DFT results

[PBE0-D3(BJ)/SMD//B3LYP-D4] H3O⁺-assisted B–O bond scission by aqueous HF in the B(OH)2–OSi(OH)3 cluster model of borosilicate glass, 3 further explicit waters, etchant at 1 mol/L, its parts already together, an alternative to the lowest path found, associative path (remark: this method missed its lab check): overall free-energy barrier ΔG‡ (25 °C, largest climb from the reactants or any earlier minimum) = 45.9 kJ mol⁻¹
[transition-state theory on HSE06-D3(BJ)//r2SCAN+rVV10] a-SiO2 with an OH site density of 4.1 sites/nm², reaction [C2H3O2]* + Ru(EtCp)(NC4H4) → EtCp* + [C2H3O2]Ru(NC4H4) (Ru(EtCp)(NC4H4) = (ethylcyclopentadienyl)(pyrrolyl)ruthenium) at a full inhibitor layer of acetic acid (bound by AcOH + OH* → C2H3O2* + H2O; 3.4 per nm²), less one molecule per cell,, 1.45 nm² cell, gas at 10 Pa (remark: not checked against measurements; from a constrained structure, not a true saddle; one patch of a glass that a learned potential made; the slab has a lower form; with estimated vibrations): log10 of the forward rate constant from the adsorbed state (s⁻¹) at 250 °C = -24.7
[optB88-vdW//rev-vdW-DF2] surface reaction RhCl(CO)* → Rh(CO)* + Cl* on the Si-terminated MnP-type RhSi(011) surface (axes b < a < c) (remark: this method puts whole depositions too far uphill): energy change of the surface reaction, each species adsorbed on its own = -0.22 eV
[rev-vdW-DF2 with HSE06 band edges] CuAu-ordered GaAlAs2 (P-4m2), interstitial Ar, an ordered alloy, with the pure elements as reservoirs (remark: a lower state may be missing; not checked against measurements): formation energy ΔE_f with the Fermi level at the center of the bandgap = 4.30 eV, equilibrium charge state for a mid-gap Fermi level = 0.00 e
[r2SCAN-D4/SMD//B3LYP-D4 with no outer waters] aqueous conversion of [Cu(NH3)(H2O)4]²⁺ (square pyramidal, doublet) to [Cu(NH3)(H2O)5]²⁺ (octahedral, doublet), balanced by liquid water (remark: not checked against measurements): change in standard Gibbs free energy at 25 °C = -4.3 kJ mol⁻¹
[r2SCAN with half a core hole] amorphous In-Ga-Zn oxide (In:Ga:Zn = 2:1:1), O atom (of a hydroxyl; neighbours In at 2.17 Å (which has 5 O), In at 2.29 Å (6 O), In at 2.37 Å (6 O); H at 0.986 Å; 0.99 Å from the defect) at interstitial H (charge +1; as a hydroxyl; nearest metals In at 2.5 Å, Ga at 2.7 Å, In at 2.7 Å, In at 2.8 Å and In at 3.1 Å), 1 eV broadening, energy scale calibrated to ZnO's measured peak (remark: such values missed their lab check; a learned potential made the glass): O K-edge absorption threshold (taken at a cross-section of 0.25 Mb) = 533.13 eV, E_centroid (O K-edge XAS, 528–548 eV) = 539.83 eV, X-ray absorption peak energy E_p (O K edge, 1st of 3 peaks) = 535.2 eV, absorption peak position E_peak at the O K edge (peak 2 of 3) = 540.2 eV, hν at O K-edge XAS peak 3 of 3 = 546.3 eV
[r2SCAN+rVV10] EtOH adsorbed on fluorinated α-Al2O3(0001), with 15.3 bridging F per nm², coverage 0.73 per nm², intact: net charge of the adsorbed species by Bader partitioning = 0.02 e, ΔE_vac on adsorption = -0.14 eV
[B2GP-PLYP-D3(BJ)//ωB97X-D3(BJ)] the gas-phase dissociative ionization e⁻ + Ir(O2CH) → Ir⁺ + O2CH + 2 e⁻ (remark: not checked against measurements; a ground state's spin is unsure): thermodynamic threshold energy at 0 K = 12.08 eV